HSE predicts that a vacancy-ordered double perovskite HfRb$_2$Cl$_6$(1 1 1) slab in #225 (slab thickness = 11.7 Å) has a mean NN distance of 2.692 Å, a separation of the film's two opposite outermost atomic planes of 8.803 Å and a smallest interatomic separation of 2.439 Å.
GGA-PBEsol gives a beta1-UK$_2$F$_6$(10-10) slab (slab thickness = 22.7 Å) a mean NN distance of 2.360 Å, a separation of the film's two opposite outermost atomic planes of 20.58 Å and a smallest interatomic separation of 2.220 Å.
GGA-PBEsol gives a (110) surface slab of Pt$_4$Ta$_3$ (approximately 7 Å thick, with Nb on the outermost Ta sites) a mean NN distance of 2.649 Å, a thickness between the outermost atoms of 4.692 Å and a separation between a replacement atom and the closest atom in the rest of the thin film of 2.606 Å.
GGA-PBEsol predicts that a (110) surface slab of Ga$_3$RhSc$_4$ (approximately 9 Å thick, with In on the outermost Ga sites) has a mean NN distance of 2.787 Å, a thickness between the outermost atoms of 7.895 Å and a separation between a replacement atom and the closest atom in the rest of the thin film of 2.905 Å.
r²SCAN gives the (11-20) surface of Ba2ZnAl in R3m (6.7 Å film) a mean NN distance of 2.969 Å, a separation of the film's two opposite outermost atomic planes of 4.887 Å and a smallest interatomic separation of 2.495 Å.
r²SCAN predicts that the (100) surface of Ag2AlBO4 in I-4 (12.0 Å film) has a mean NN distance of 1.706 Å, a separation of the film's two opposite outermost atomic planes of 11.86 Å and a smallest interatomic separation of 1.428 Å.
r²SCAN predicts that a Mo$_2$V$_5$(1 0 0) slab in #12 (slab thickness = 13.4 Å) has a mean NN distance of 2.519 Å, a separation of the film's two opposite outermost atomic planes of 12.35 Å and a smallest interatomic separation of 2.361 Å.
r²SCAN predicts that an Al$_5$PtIr$_4$(1 1 0) slab in #123 (slab thickness = 4.1 Å) has a mean NN distance of 2.586 Å, a separation of the film's two opposite outermost atomic planes of 2.092 Å and a smallest interatomic separation of 2.566 Å.
r²SCAN predicts that the (0001) surface of Ti4Ir2Co in R-3m (13.8 Å film) has a mean NN distance of 2.562 Å, a separation of the film's two opposite outermost atomic planes of 12.03 Å and a smallest interatomic separation of 2.503 Å.
r²SCAN gives a PdPtSi(0 1 0) slab in #38 (slab thickness = 9.3 Å) a mean NN distance of 2.426 Å and a smallest interatomic separation of 2.295 Å.
GGA-PBEsol predicts that a (100) surface slab of GaInAu$_3$Sb (ca. 8 Å thick, in the ordered crystal's own setting, outermost In sites occupied by Pb) has a mean NN distance of 2.663 Å, a thickness between the outermost atoms of 6.989 Å and a separation between a replacement atom and the closest atom in the rest of the thin film of 2.781 Å.
HSE gives a CuFrO$_2$(1 0 0) slab in #63 (slab thickness = 8.2 Å) a mean NN distance of 2.084 Å, a separation of the film's two opposite outermost atomic planes of 5.498 Å and a smallest interatomic separation of 1.812 Å.
r²SCAN gives the (10-10) surface of Sc3RuAl3Sn2 in P-62m (6.0 Å film) a mean NN distance of 2.685 Å, a separation of the film's two opposite outermost atomic planes of 4.510 Å and a smallest interatomic separation of 2.583 Å.
r²SCAN gives a Pt$_5$Rh(1 0 0) slab in #65 (slab thickness = 7.8 Å) a mean NN distance of 2.713 Å, a separation of the film's two opposite outermost atomic planes of 5.743 Å and a smallest interatomic separation of 2.698 Å.
r²SCAN predicts that a Pt$_5$Ta(1 0 0) slab in #12 (slab thickness = 12.6 Å) has a mean NN distance of 2.709 Å, a separation of the film's two opposite outermost atomic planes of 11.10 Å and a smallest interatomic separation of 2.655 Å.
r²SCAN gives a Sc$_2$SiTe(10-10) slab in #166 (slab thickness = 5.7 Å) a mean NN distance of 2.662 Å, a separation of the film's two opposite outermost atomic planes of 6.005 Å and a smallest interatomic separation of 2.420 Å.